| Compound | Space group | System | Functional | Electron band mass [m₀] |
|---|---|---|---|---|
| orthorhombic ordered Cd0.75Mg0.25S0.75Se0.25 | Amm2, no. 38 | - | HSE | 0.18 |
| triclinic C22H12Se4 | P-1, no. 2 | at the lattice parameters of C22H12S4 | PBEsol+D3(BJ) | 1.69 |
| orthorhombic RbAuS2 | Cmcm, no. 63 | - | r²SCAN | 0.62 |
| orthorhombic Sc2SeO5 | Aem2, no. 39 | - | r²SCAN+D3(BJ) | 1.47 |